DFT results

Crystal; Space group; System; Functional; Result
HfSb; P213; neutral Hf vacancy, Hf-rich; r2SCAN; formation energy 2.20 eV
FePt4(101) surface; I4/m, No. 87; a half layer of Fe termination above Pt; r2SCAN; work function 4.92 eV